Calculated properties

| compound | symmetry | system | method | remark | result |
|---|---|---|---|---|---|
| bare Rh(111) slab | - | C atom (in C2H6ClSi; bonded to 3 H and Si; one of 2 alike) of reacted SiMe2Cl2 (split into C2H6ClSi (on Rh) and Cl (on Rh)), adsorbate coverage of 1.01 per nm² | PBEsol ΔSCF on r2SCAN+rVV10 geometries | its lab check passed, but had no case like this; other products may be lower | carbon 1s electron binding energy below the Fermi level after calibration against a single experimental peak 283.55 eV |
| Ge | Fd-3m | intrinsic stacking fault on (111), repeated every 46 Å | TASK on r2SCAN geometries | not checked against measurements | computed band gap of the unfaulted crystal 0.812 eV |
| Al | #225 | interstitial H paired with Ru substituting for Al, 108-site supercell, pair separation 4.41 Å, 1 common host neighbor, H coordinated by 4 Al | RPBE on rescaled r2SCAN geometries | not checked against measurements; takes r2SCAN's k-mesh correction, which is too large for this functional | pair binding energy (positive when binding is favorable) -0.015 eV |
| beta-Si₃N₄ | - | N vacancy paired with H at an interstitial site (V_N–Hᵢ), Cs geometry, charge q = -3 | RPBE at r2SCAN's lattice | - | bond length r(H–Si) in the defect centre 1.581 Å |